According to r²SCAN, PtAuSn₂ (11-20) in P-3m1, #164 (8.6 Å film) has an electron work function of 4.6 eV.
According to r²SCAN, ruthenium diboride (100) in Pmmn, #59 (11.4 Å film) has an electron work function of 5.0 eV.
According to PBE, bcc niobium (001) (13.2 Å film) has an electron work function of 3.6 eV. Experiment gives it a work function of 4.02 eV (bcc, single crystal, (001) face).
According to vdW-DF-C09, NiFe (001) in C2/m, #12 (12.8 Å film) has an electron work function of 3.9 eV.
According to r²SCAN, strontium subnitride (11-20) in R-3m, #166 (9.5 Å film) has an electron work function of 2.2 eV.
According to PBE, ordered Ga₀.₅Al₀.₅N (11-20) in R-3m, #166 (5.8 Å film) has an electron work function of 4.7 eV.
According to r²SCAN, a sheet of PbBi2Te4 in R3m (2 layers) (remark: doubtful) has an electron work function of 5.7 eV.
According to PBE, the (11-20) surface of MoP in P-6m2 (4.9 Å film) has an electron work function of 4.7 eV.
According to LDA, the (110) surface of ZrGeSi in F222 (8.9 Å film) has an electron work function of 4.2 eV.
At the SCAN level, α-calcium (110) (17.4 Å film) shows an electron work function of 2.9 eV. Measurements on Ca (Fm-3m) find a work function of 2.87 eV (photoelectric).
According to PBE, 4H-silver (0001) in P6₃/mmc, #194 (7.3 Å film) has an electron work function of 4.5 eV. Measurements on Ag (phase not stated) find a work function of 4.43 eV (approximate, surface-state dependent, photoelectric effect).
At the PBEsol level, TlBi (110) in F-43m, #216 (9.7 Å film) shows an electron work function of 4.2 eV.
According to r²SCAN, Hf₂CN (10-10) in P-3m1, #164 (11.0 Å film) has an electron work function of 3.4 eV.
At the PBEsol level, a (001)-oriented slab of ordered NiGe₀.₅Si₀.₅ (about 12 Å thick (on the ordered crystal's own axes), with Ti for the outermost Ge) shows an electron work function of 3.9 eV.
At the PBE level, iron tetraboride (010) in Pnnm, #58 (10.5 Å film) (remark: doubtful) shows an electron work function of 5.9 eV.
At the PBE level, GaHg (001) in P2₁3, #198 (11.4 Å film) shows an electron work function of 4.1 eV.